First-principles data

NbZrSi (Pnma, orthorhombic), (001) surface
functional: r2SCAN
surface energy: 2.37 J m⁻²

CrScF5 (C2/m, monoclinic)
functional: r²SCAN+U
theoretical density: 3.11 g/cm3
signed distance to the hull of all other phases (positive above): 34 meV per atom

AlGa6Mn6Si5 (P4mm, tetragonal), double counting: fixed, bands: pbesol, kelvin: 600
functional: PBEsol+DMFT at 600 K with a fixed double counting
magnetic-ion share of the DMFT DOS at the gap edge where that share is smaller (0 if gapless or if a wide band sets the gap): 0.00 %
DMFT average long-lived local moment per Mn atom: 0.32 μB

Al3Mn2Mg3 (P4/mmm, tetragonal)
functional: r2SCAN
highest magnetic moment on any atom: 3.26 μB
magnetisation μ_0M: 0.00 T
Fermi-level spin polarization magnitude: 0.00 %
magnetic energy difference ΔE = E_other − E_FM (lowest-energy other order): -38 meV per magnetic atom

PrCs3N2 (Ibam, orthorhombic)
functional: r2SCAN
remark: 4f moments left out
magnetization M: 0.00 μB/atom

CoY2Se2F4 (Cm, monoclinic)
functional: r²SCAN+rVV10
magnetization M: 0.00 μB/atom

Fe6CdAg4Cs2F26 (Cm, monoclinic)
functional: r2SCAN
highest magnetic moment on any atom: 3.96 μB
magnetisation μ_0M: 0.00 T
magnetic energy difference ΔE = E_other − E_FM (lowest-energy other order): -76 meV per magnetic atom

B13O6S9 (P321)
functional: r²SCAN+rVV10
magnetization M: 0.00 μB/atom